Simulation summary

Bi2GaSbSnZn (space group Imm2) | r²SCAN | highest zone-centre vibration of the computed cell 196.5 cm⁻¹ | energy of mixing from ZnGaSnSb3 and ZnGaSnBi3 in the Imm2 structure -3.251 meV/atom
Cd3MgSe4 (space group P-42m), keeping the MnCd3Se4 lattice | GGA-PBEsol | highest zone-centre vibration of the computed cell 300.7 cm⁻¹
BaLa3N3O3Sr2 (space group Cm) | r²SCAN | highest zone-centre vibration of the computed cell 463.1 cm⁻¹ | energy of mixing from BaLaNO and SrLaNO in the R3m structure 3.937 meV/atom
2H-AlAuO2 (space group P63/mmc) | GGA-PBEsol | highest zone-centre vibration of the computed cell 772.6 cm⁻¹
Ge2HfV2Zr (space group P4mm) | PET-OMat-S (machine-learned potential) | highest zone-centre vibration of the computed cell 294.7 cm⁻¹ | energy of mixing from HfVGe and ZrVGe in the P4/nmm structure 0.673 meV/atom
Cl6KNaZr (space group I-4) | r²SCAN | highest zone-centre vibration of the computed cell 327.4 cm⁻¹
Bi2CaF10Sr (space group C2) | PET-MAD-S 1.6+D3(BJ) (machine-learned potential) | highest zone-centre vibration of the computed cell 430.4 cm⁻¹
AgGa3Li2O6 (space group C2/m) | GGA-PBEsol | highest zone-centre vibration of the computed cell 693.3 cm⁻¹
ClCuF5LiSr (space group P1) | r²SCAN | highest zone-centre vibration of the computed cell 483.6 cm⁻¹ | largest spin moment on one atom 1.158 μB | energy of mixing from LiSrCuF6 and LiSrCuCl6 in the P312 structure 5.516 meV/atom
CdHg4Se2STe2 (space group Cm) | SG4 | highest zone-centre vibration of the computed cell 245.2 cm⁻¹ | energy of mixing from CdHg4Se3Te2 and CdHg4S3Te2 in the Cm structure 2.530 meV/atom
In4S2SeTe3 (space group P1) | r²SCAN | highest zone-centre vibration of the computed cell 336.9 cm⁻¹ | energy of mixing from In2STe2 and In2SSe2 in the Imm2 structure 5.056 meV/atom
CuGa2LiS4 (space group I-4) | SevenNet-0 (machine-learned potential) | highest zone-centre vibration of the computed cell 352.3 cm⁻¹
Ta2O5 (space group C2/m) | r2SCAN+D3(BJ) | highest zone-centre vibration of the computed cell 933.4 cm⁻¹
F6In2Th (space group P-62m) | SevenNet-l3i5 (machine-learned potential) | highest zone-centre vibration of the computed cell 448.9 cm⁻¹
InGaSe2I2 (space group P1) | r2SCAN+D3(BJ) | highest zone-centre vibration of the computed cell 262.0 cm⁻¹ | energy of mixing from GaSeI and InSeI in the C2/m structure 11.68 meV/atom
AlNbO4 (space group I-4m2) | r²SCAN | highest zone-centre vibration of the computed cell 930.9 cm⁻¹